formula & method & remark & Co_Cu–V_Cu pair migration barrier along [1$\bar{1}$0] [eV] & Co_Cu–V_Cu pair migration barrier along [33$\bar{2}$] [eV] & Co interstitial(cy) migration barrier along [1$\bar{1}$0] [eV] & Co interstitial(cy) migration barrier along [33$\bar{2}$] [eV] \\
\hline
Co diffusion along the Σ11 (113)[1$\bar{1}$0] symmetric tilt grain boundary in fcc Cu & PBEsol & the same calculation in r2SCAN missed its lab check & 0.53 & 0.90 & 0.71 & 0.77 \\